Computed values

Al(CH3)Cl* → AlCl* + CH3* on C-precovered, Al-terminated Al3Ta(110) (9.3 C/nm²), periodic surface cell of 1.4 square nanometres | r2SCAN+rVV10//rev-vdW-DF2 (remark: the same calculation in rev-vdW-DF2 missed its lab check on clean surfaces' barriers; the surface itself rearranges; the layer rearranges into a higher form than its reference, and a lower one may exist; an adsorbed state may be short-lived; the layer has a lower arrangement that the search missed; the search may have missed a lower arrangement of the layer; may include a further rebuilding of the surface; only an estimate, as no saddle converged) | activation barrier from the adsorbed reactant: 0.28 eV
the reaction CH3CH2NH2* → CH2CH2NH2* + H* on Co/Si-terminated CoSi2(110) | rev-vdW-DF2 (remark: this method missed its lab check) | activation barrier from the adsorbed reactant: 0.96 eV | energy of the transition state relative to the gas-phase reactant: -0.30 eV
reaction AlH(dmap)* → Al(dmap)* + H* on Al/Cu-terminated θ-CuAl2(101), dmap: 1-dimethylamino-2-propoxide | RPBE//rev-vdW-DF2 | activation barrier from the adsorbed reactant: 0.48 eV
bond scission of adsorbed SiF4 that gives SiF3* and F* on iridium (100) | optB88-vdW//rev-vdW-DF2 (remark: the same calculation in rev-vdW-DF2 missed its lab check) | activation barrier from the adsorbed reactant: 0.86 eV | energy of the transition state relative to the gas-phase reactant: 0.57 eV
SiCl4(a) → SiCl3(a) + Cl(a) on Si-terminated NbSi2(10-12) predosed to a coverage of 16.3 F atoms/nm², periodic surface cell of 1.53 square nanometres | optB88-vdW//rev-vdW-DF2 (remark: the same calculation in rev-vdW-DF2 missed its lab check on clean surfaces' barriers; the surface itself rearranges; the layer rearranges into a lower form than its reference; the layer has a lower arrangement that the search missed; the barrier may be too high, as the path starts above the reactants' lowest state; counts from the reactant's rearranged layer; the top may be too high, as its layer is in a higher form than the reactant's; may include a further rebuilding of the surface) | activation barrier from the adsorbed reactant: 3.26 eV
the reaction CoCp(CO)2* → CoCp(CO)* + CO* on Co/Si-terminated CoSi(100) precovered with 6.4 Cl per nm², 1.56 nm² cell | rev-vdW-DF2 (remark: this method missed its lab check on clean surfaces' barriers; the surface itself rearranges; the layer rearranges into a higher form than its reference, and a lower one may exist; the barrier may be too high, as the path starts above the reactants' lowest state) | activation barrier from the adsorbed reactant: 0.98 eV
the reaction HCOO* → CO2* + H* on Rh(100) | optB88-vdW//rev-vdW-DF2 (remark: the same calculation in rev-vdW-DF2 missed its lab check) | activation barrier from the adsorbed reactant: 0.71 eV
surface step SiF3CH3* → CH3* + SiF3* on silicon/titanium-terminated C54-TiSi2(131), cell axes a < b < c | rev-vdW-DF2 (remark: this method missed its lab check; DFT didn't follow the whole path) | activation barrier from the adsorbed reactant: 1.04 eV | energy of the transition state relative to the gas-phase reactant: 0.26 eV
step cyclo[C(CH3)N(CH3)SiHN(CH3)]* → SiHN(C(CH3)(NCH3))(CH3)* on the Ni(111) slab | r2SCAN+rVV10//rev-vdW-DF2 (remark: the same calculation in rev-vdW-DF2 missed its lab check; a lower path, on which other bonds change too, may exist) | activation barrier from the adsorbed reactant: 0.20 eV
SiH3CH3* → CH3* + SiH3* on Ni-precovered, Si-terminated NiSi2(111) (15.6 Ni/nm²), periodic surface cell of 1.15 square nanometres | RPBE//rev-vdW-DF2 | activation barrier from the adsorbed reactant: 0.91 eV | reverse activation barrier from the separately adsorbed products: 0.53 eV | energy of the transition state relative to the gas-phase reactant: 0.05 eV
(CH3)2NNH2* dissociation into N(CH3)2* and NH2* on Mo(110) with 10.7 preadsorbed NH per nm², periodic surface cell of 1.12 square nanometres | RPBE//rev-vdW-DF2 (remark: further bonds break past the saddle) | activation barrier from the adsorbed reactant: 1.21 eV
bond scission of adsorbed CH3CH2CH3 that gives CH3CH2CH2* and H* on platinum (111) | RPBE//rev-vdW-DF2 (remark: the reactant is unbound in this method, so this means little) | activation barrier from the adsorbed reactant: 0.90 eV